Calculated properties

Compound & Case & Theory & Remark & Quadrupole coupling C_Q of ¹¹⁵In [MHz] & Field-gradient asymmetry η \\
\hline
amorphous InGaZnO4 & In atom (bonded to 6 O; 2.67 Å from the defect) at interstitial H (charge -1; as a hydroxyl; nearest metals Ga at 2.5 Å, In at 2.7 Å, In at 2.9 Å, In at 2.9 Å and Zn at 3.0 Å) & DFT-r2SCAN & such values missed their lab check, which had only other elements; a learned potential made the glass; it may ionize in a larger cell; metals trap two of the electrons, and in HSE06 such forms are almost never as stable as charge +1; includes a lasting rearrangement of the glass & -213 & 0.81 \\